When interstitial O atom in the vicinity of the a-SiO2/a-InGaZnO4 interface (1.6 Å into the amorphous SiO2 from interface 2, bonded to 2 O at charge +2, bonded to 2 Si at charge -2) is calculated with HISS (remark: one site in one model; the defect moves or rebonds away from this site; not converged with the cell's size; the same calculation in HSE06 missed its lab check), the thermodynamic transition level ε(0/-2) relative to the valence band maximum of amorphous InGaZnO4 is 2.77 eV.
We ran HISS on an O vacancy with added NH near the a-Al2O3/a-InGaZnO4 interface (0.7 Å into the amorphous InGaZnO4 from interface 2) (remark: one site in one model; the passivant doesn't stay bonded at the defect; includes a wider rearrangement of the stack; the same calculation in HSE06 missed its lab check) and found that its thermodynamic transition level ε(+2/0) relative to the valence band maximum of amorphous InGaZnO4 is 1.96 eV.